MgZnO2 (Pmc21) with Hf on 6.25% of the Zn sites (1.3×10²¹ cm⁻³) (ordered alloy, periodic array of neutral dopants, at the undoped r2SCAN lattice, no spin-orbit coupling) was studied in LAK on r2SCAN geometries (remark: not checked against measurements), where its centre of the Hf d level in the conduction band measured from the top of the valence band equals 6.34 eV, its onset of the Hf d band within the conduction band, measured from the valence band top equals 5.87 eV, its upper edge of the Hf d level in the conduction band relative to the VBM equals 6.89 eV, its filling fraction of the Hf d band within the conduction band equals 0.0 % and its fraction of the conduction-band Hf d level localized on Hf equals 48 %.
a threefold-coordinated Ga atom with one dangling bond and three N neighbours, near the interface between Al2O3 and Al0.25Ga0.75N(0001) (0.9 Å into the Al0.25Ga0.75N from interface 1, the Ga face, (0001), of Al0.25Ga0.75N against Al2O3, total charge 0, reaction: among the atoms of Ga-F + H2O, a step that breaks Ga-F, O-Al, Al-F and O-H and forms O-H, Al-O and Al-F) was studied in r2SCAN+rVV10 (remark: one path at one site in one model; the reactants have a lower arrangement; not checked against measurements), where its reaction energy equals -0.16 eV.
3C-SiC:Se (F-43m, [Se] = 3.0×10²¹ cm⁻³, 6.25% of C sites) (neutral dopants on a regular lattice, r2SCAN cell of the dopant-free crystal, SOC off) was studied in HSE06 on r2SCAN geometries (remark: this method missed its lab check), where its m*_opt (undoped host, rigid bands, same electron concentration) equals 0.452 m_e and its unscreened plasma frequency ħω_p (rigid-band model of the undoped host, same electron density) equals 4.29 eV.
Within r²SCAN, Sr interstitial in a-HfO2 (q = +2, mean over supercells) (remark: a learned potential made the glass) is found to have a Bader charge of Sr in the initial state of the migration of 1.60 e, an initial-state total magnetic moment for migration of 0.0 Bohr magnetons, a closest-atom distance from Sr at the starting site for migration of 2.39 angstrom and a strain energy of the glass in the initial state of migration of 1.93 eV.
An In atom (bonded to 6 O; to 5 O without the defect; 3.36 Å from the defect) at an O vacancy with one H 3.7 Å away (charge -1; as H on metal; the missing O was bonded to 1 In and 2 Zn; the metals nearest to the vacant site are Zn at 1.7 Å, In at 1.8 Å, Zn at 1.8 Å, Zn at 3.0 Å and In at 3.4 Å) in amorphous In-Zn oxide (In:Zn = 2:1) was studied in HSE06 on r2SCAN geometries (remark: such values missed their lab check, which had only other elements; a learned potential made the glass; it may ionize in a larger cell; metals trap two of the electrons, and in HSE06 such forms are almost never as stable as charge +1), where its ¹¹⁵In C_Q equals -180 MHz.
Within HISS, Fe on La's site in hexagonal La2O3 (space group P-3m1) (net spin 6 μB at charge +3 and 7 μB at charge +2, in a metastable form at charge +3) (remark: the same atoms are lower as another defect; may be a broken-symmetry spin state; such values missed their lab check) is found to have a lattice relaxation energy in charge state +3, starting from the relaxed structure of charge state +2 of 1.10 eV, a HR factor, q = +3, starting at the q = +2 geometry of 51, a ħω_eff, charge state q = +3, along the +3/+2 configuration coordinate of 17 meV, a lattice relaxation energy in charge state +2, starting from the relaxed structure of charge state +3 of 1.21 eV, a HR factor, q = +2, starting at the q = +3 geometry of 53 and a ħω_eff, charge state q = +2, along the +3/+2 configuration coordinate of 19 meV.
The S interstitial (S_i) in MoN (space group Pnma) (alternative low-energy site, S kicks out a host N atom and occupies its site, coordinated by 6 Mo and 6 N, 0.06 Å from the nearest ideal N position, with host N displaced off-lattice) was studied in r²SCAN, where its S LVM energy (lowest of 3 modes, fixed host) equals 49 meV, its S vibrational energy ħω (middle of three modes, frozen host lattice) equals 56 meV and its highest vibrational mode energy ħω of S (host atoms fixed) equals 58 meV.
Within r2SCAN+rVV10, C (space group P6_3/mmc) (graphite-like structure, [10-10] tensile loading, zero lateral and shear stresses) is found to have a gap between the layers (at 12.5% tensile strain) of 3.366 Å, a gap between the layers (at 15% tensile strain) of 3.368 Å, a gap between the layers (at 17.5% tensile strain) of 3.372 Å, a gap between the layers (at 20% tensile strain) of 3.359 Å, a gap between the layers (at 22.5% tensile strain) of 3.356 Å and a gap between the layers (at 25% tensile strain) of 3.342 Å.
Within HSE06 on r2SCAN+rVV10 geometries, wurtzite AlN with 16.7% Ca and 16.7% Zr on the cation sublattice ((0001) thin film, in-plane biaxial strain -2%, one Al32Ca8Zr8N48 quasirandom supercell, homogeneous ferroelectric switching along the path through the planar h-BN-like configuration) (remark: not checked against measurements) is found to have an energy barrier for polarization reversal of 421.7 meV per formula unit.
Within ωB97M-V/SMD//B3LYP-D4, In-N bond breaking by HF(aq) in InN modeled as an In(OH)F(H2O)-NHIn(OH)2(H2O) cluster (pathway with the entering group first bound to the metal, at 1 M etchant with 3 more explicit waters) (remark: this method missed its lab check; the metal has fewer neighbors than in many solids, so may react far more easily than its film; the metal may hold too few waters; ωB97M-V's barriers on metals are below measured ones; forms with a further bridge, which can be much lower, were left out) is found to have a free energy of activation ΔG_act (25 °C, max. rise from reactants or any prior minimum) of 68.4 kJ mol⁻¹ and a log₁₀(k_TST/s⁻¹) per bond (25 °C, [etchant] = 1 M) of 0.8.
The band of the Mo-Cl stretch of Cl bonded to Mo and Ti (mixed with the motion of the slab's own bonds; 2 modes per cell) at the reacting site after the step MoO2Cl2 → MoO2Cl* + Cl* on bare TiN(100) (1.2 nm² cell) was studied in r2SCAN+rVV10 (remark: not checked against measurements; the product may have lower forms; less sure, as it couples to atoms that were held), where its per-cell infrared absorption intensity for light polarized normal to the surface equals 12 km/mol.
The [0001] step on the (10-10) surface of Co (space group P6_3/mmc) (vicinal surface: (4-1-30), unreconstructed, step height: one layer, terrace width: 8.6 Å, terrace termination: short d12, edge termination: 2nd lowest PBEsol energy, min. CN: 5 (Co)) was studied in RPBE on rescaled PBEsol geometries (remark: such dipoles came out smaller than the few measured ones), where its step dipole moment per repeat unit (positive when it reduces the work function) equals 0.319 D.
a shorted capacitor of polar (Pca21) Hf0.5Zr0.5O2 (001) between N-ended TiN(111) electrodes (8 cation planes thick, ordered alloy, rock-salt TiN strained to fit the film, abrupt single-domain model, polarization counted from cubic fluorite, with 1 O removed for each outermost cation at its top interface, polarized toward the top interface) was studied in LDA on r2SCAN+rVV10 geometries (remark: not checked against measurements; an electrode reconstructed; an electrode reconstructed in the reference capacitor; includes any change in the interface's reconstruction), where its energy of the oxygen-poor interface relative to the stoichiometric one (uncorrected, chemical potential set by O2 at 0 K) equals 2.82 eV per O removed.
A surface O atom (bonded to 2 Ga, and to Al of the adsorbate; 1.8 Å below the adsorbate-free surface's top heavy atom) beside the adsorbed product of the step O-H* + AlMe2(OiPr) → O-AlMe(OiPr)* + CH4 on β-phase Ga2O3 (010) facet with a hydroxyl layer of 5.8 terminally bound and 5.8 bridge-bonded OH per nm² (θ = 0.73 nm⁻²) was studied in PBEsol ΔSCF on r2SCAN+rVV10 geometries (remark: its lab check passed, but had no case like this; the product may have lower forms), where its binding energy Eb of the oxygen 1s level with respect to the vacuum level of the surface without adsorbates (calibrated to one measured line) equals 535.72 eV and its O 1s CLS relative to the substrate component equals -0.05 eV.
Within r2SCAN+rVV10, a 3-atom Mg cluster on Ru(0001), with a quarter layer of O in hcp hollows (2×2) (remark: the slab's magnetism may be an artefact; this method missed its lab check; reactions weren't searched for, so a lower one may exist) is found to have an energy of the surface-bond-breaking configuration relative to the lowest-energy intact configuration of -2.05 eV.
Within PBEsol, Cu substituting for Sc at the coincidence interface of Al3Sc(111) with Ti(0001) (one solute atom per 0.87 nm², matched at 1:4 surface cells, rotated by 0°, Ti strained by -1.6% and -1.6%) (remark: not checked against measurements; an idealized interface, with no sites tried inside the Ti) is found to have a minimum segregation energy over all sites, relative to a substitutional site in bulk Al3Sc (negative if bound) of -1.13 eV.
a 3-atom Fe cluster on β-Si3N4(10-10) with 4.5 NH2 and 4.5 NH per nm² (lowest flat-lying form) was studied in r2SCAN+rVV10 (remark: may include a change of the surface itself; an atom lies within the surface; the flat form isn't level), where its minimum intra-cluster Fe-Fe bond length equals 2.26 angstrom, its shortest distance to a surface N atom equals 2.04 angstrom, its Σq_Bader over the cluster atoms equals 0.55 e, its Hirshfeld-partitioned net spin moment on the supported cluster equals 8.1 Bohr magnetons and its cluster/support interaction energy with the isolated cluster kept at its adsorbed geometry (positive for attraction) equals 2.40 eV.
Within rev-vdW-DF2, the reaction Al(CH3)2Cl* → Al(CH3)2* + Cl* on Al-terminated Al3Ta(110) precovered with 7.2 Br per nm² (1.4 nm² cell) (remark: this method missed its lab check on clean surfaces' barriers; the layer has a lower arrangement that the search missed; the surface itself rearranges; counts from the reactant's rearranged layer; may include a further rebuilding of the surface; any barrier to entering the layer is left out) is found to have an ETS − E(gas-phase reactant) of 0.05 eV.
The reaction Sn* + 4 F* + 2 Si(CH3)3(OCH3)(g) → Sn vacancy + SnF2(OCH3)2(g) + 2 SiF(CH3)3(g) at a top Sn atom (originally bonded to 5 O and 1 F) on rutile SnO2(110) fluorinated to a coverage of 9.3 F atoms/nm² (lateral cell area of 1.29 nm²) was studied in rev-vdW-DF2//r2SCAN+rVV10 (remark: r2SCAN+rVV10 missed its lab check on which materials etch; its electronic state is in doubt; sensitive to the slab's thickness), where its overall reaction energy, normalized per atom removed equals 4.10 eV.
Within binary-encounter-Bethe (BEB) theory on G0W0 levels//ωB97X-D3(BJ), gaseous Te(OiPr)2 (name: diisopropoxotellurium) (remark: not checked against measurements) is found to have an electron-impact ionisation rate coefficient for Maxwellian electrons at kT = 2 eV of 9.4e-16 m³/s, an electron-impact ionisation rate coefficient for Maxwellian electrons at kT = 3 eV of 6.4e-15 m³/s, an electron-impact ionisation rate coefficient for Maxwellian electrons at kT = 5 eV of 3.8e-14 m³/s and an electron-impact ionisation rate coefficient for Maxwellian electrons at kT = 10 eV of 1.9e-13 m³/s.
A substitutional Se atom complexed with the F interstitial (Se_Si–F_i) in diamond cubic Si (charge 0, spin 1/2, about Cs symmetry, nucleus: Se with 3 Si at 2.41 to 2.42 Å and 1 F at 2.50 Å, part of the defect, 2.42 Å from the atom with the most spin) was studied in PBEsol on HSE06 geometries (remark: probably depends on the cell's size; sensitive to the k-mesh), where its Voronoi atomic spin population ρ equals 0.034 electrons.
A substitutional Au atom (Au_Ge) in diamond-cubic Ge (space group Fd-3m) (most stable geometry for each charge state) was studied in r²SCAN (remark: the spin is unsure), where its relaxation volume in charge state 0 equals 4.7 Å3, its strain derivative of the formation energy in charge state 0 under tensile biaxial strain in the (001) plane equals -27 meV/% and its slope of defect formation energy vs. axial tensile strain, uniaxial stress in the [110] direction, q = 0 equals -13 meV/%.
Within ωB97M-V//ωB97X-D3(BJ), the silyl-transfer reaction SiF4 + Si2Cl6 → SiCl3SiF3 + SiCl3F in the gas phase is found to have an Eckart tunneling coefficient of the highest-lying transition state at 100 °C of 1, an Eckart tunneling coefficient of the highest-lying transition state at 200 °C of 1, an Eckart tunneling coefficient of the highest-lying transition state at 300 °C of 1 and an Eckart tunneling coefficient of the highest-lying transition state at 400 °C of 1.
Within HSE06 on r2SCAN geometries, an O atom (bonded to 1 In and 2 Ga at 1.86 to 2.29 Å) in a-InGaO (In:Ga = 1:2) (quenched sample no. 5, free of defects) (remark: such values missed their lab check; a learned potential made the glass) is found to have an oxygen-17 quadrupolar coupling C_Q of 6.68 MHz.